First-principles data

Q: What does DFT (PBEsol) give for Li2AuTl (space group F-43m) (r²SCAN geometry) (remark: the lattice has imaginary phonons at 295 K in one or more functionals)?
A: The areal ballistic conductance for transport normal to the (001) plane is 0.708 ×10¹⁵ S/m², the areal ballistic conductance for transport normal to the (110) plane is 0.697 ×10¹⁵ S/m² and the areal ballistic conductance for transport normal to the (111) plane is 0.711 ×10¹⁵ S/m².

Q: What does r²SCAN on HSE06 geometries give for Si at the N position in wurtzite AlN (space group P6_3mc) (charge +1, spin 1, about Cs symmetry, nucleus: N with 4 Al at 1.86 to 1.90 Å, 3.04 Å from the atom with the most spin, mean of 2 alike)?
A: The ¹⁴N NQCC is 0.25 MHz and the site spin magnetisation (Voronoi-cell integration) is 0.090 electrons.